DFT results

MS1 run on orthorhombic CoPTi (space group Pnma, #62), (010) slab, film 3.5 angstroms in thickness finished: work function = 4.31 eV
optB88-vdW run on tetragonal AlHfIr2Sr (space group I-4m2, #119), (100) slab, film 8.5 angstroms in thickness finished: work function = 3.10 eV
BEEF-vdW run on Ti3Cu2O (space group P4132), (001) surface, 8.3 Å film finished: work function = 3.99 eV
r²SCAN+SOC run on orthorhombic dimolybdenum carbide, (110) slab, film 7.4 angstroms in thickness finished: work function = 3.76 eV [measured: Mo2C (phase not stated): work function 4.74 eV]
r²SCAN+SOC run on Mg4YCu2 (space group R-3m), (10-11) surface, 8.1 Å film finished: work function = 3.67 eV
HSEsol run on rhombohedral CoPt2Rh (space group R-3m, #166), (11-20) slab, film 8.1 angstroms in thickness (remark: doubtful) finished: work function = 4.79 eV
DFT (r2SCAN) run on cubic Al2BRh6 (space group Fm-3m, #225), (111) slab, film 4.5 angstroms in thickness finished: work function = 4.92 eV
HSEsol run on cubic BIr6Zr2 (space group Fm-3m, #225), (111) slab, film 4.6 angstroms in thickness (remark: doubtful) finished: work function = 5.09 eV
DFT (r2SCAN) run on Fe2NiAs (space group I-4), (100) surface, 9.1 Å film finished: work function = 4.29 eV
DFT (r2SCAN) run on tetragonal Ag2CoCu2 (space group I4/mmm, #139), (101) slab, film 8.1 angstroms in thickness finished: work function = 4.33 eV
DFT (PBEsol) run on ScAsTe (space group Pnma), (010) surface, 9.7 Å film finished: work function = 4.47 eV
DFT (PBEsol) run on orthorhombic Al6CoGa2 (space group Immm, #71), (001) slab, film 12.5 angstroms in thickness finished: work function = 4.49 eV
hybrid DFT (HSE06) run on orthorhombic In3IrRh2 (space group Cmmm, #65), (010) slab, film 13.1 angstroms in thickness finished: work function = 4.66 eV
DFT (PBEsol) run on Pt4Au, (101) film, about 10 Å thick ({531} on the underlying cubic axes), with Ni for the outermost Pt finished: work function = 5.04 eV
DFT (LDA) run on monoclinic Hf2Se10V2Zr (space group C2/m, #12), nanosheet, layer count 1 finished: work function = 5.83 eV
DFT (LDA) run on hexagonal AuSiY (space group P-62m, #189), (10-10) slab, film 12.0 angstroms in thickness finished: work function = 2.77 eV
HSE03 run on trigonal Pt2RhRu3 (space group P3m1, #156), (11-20) slab, film 4.1 angstroms in thickness finished: work function = 4.75 eV
hybrid DFT (HSE06) run on tetragonal CaCu4Mg2 (space group I4/mmm, #139), (100) slab, film 13.1 angstroms in thickness finished: work function = 3.83 eV
rev-vdW-DF2+SOC run on Co4Fe, slab model of the (0001) surface, roughly 8 Å in thickness, corresponding to a {111} face of the cubic parent finished: work function = 4.61 eV